Compound, Symmetry, System, Theory, Result
tetragonal AlZr₂Hf, "I4/mmm, No. 139", -, DFT-r2SCAN, "resistivity times mean free path, ρλ (in the basal plane) 10.91 10⁻¹⁶ Ω m²; resistivity times mean free path, ρλ (along c) 31.37 10⁻¹⁶ Ω m²"
body-centered cubic Mo, -, +0.8% biaxial strain in the (111) plane, OFR2, "resistivity times mean free path, ρλ (in the basal plane) 6.050 10⁻¹⁶ Ω m²; resistivity times mean free path, ρλ (along c) 6.123 10⁻¹⁶ Ω m²; energy relative to the unstrained cell 2.616 meV/atom; mean in-plane stress, positive in tension 3.527 GPa"
hexagonal RhPt, "P6̄m2, No. 187", -, DFT (LDA), "resistivity times mean free path, ρλ (in the basal plane) 4.243 10⁻¹⁶ Ω m²; resistivity times mean free path, ρλ (along c) 3.462 10⁻¹⁶ Ω m²"
tetragonal NiSc₂Mg, "P4/mmm, No. 123", -, DFT-r2SCAN, "resistivity times mean free path, ρλ (in the basal plane) 11.90 10⁻¹⁶ Ω m²; resistivity times mean free path, ρλ (along c) 11.89 10⁻¹⁶ Ω m²"